{"formula": "monoclinic double perovskite CaMoO₆Sr₂(111̄) surface", "xc": "r²SCAN", "surface energy γ [J m⁻²]": 1.04}
{"formula": "PbCdF6", "sg": "R-3", "case": "(01-15) surface", "xc": "r²SCAN", "remark": "perhaps lowered by a distortion", "surface energy γ [J m⁻²]": 0.40}